Compound, Symmetry, Theory, Formation enthalpy [eV per atom]
Ag2SSeTe, "Cm, No. 8", PET-OMat-S (machine-learned potential), -0.01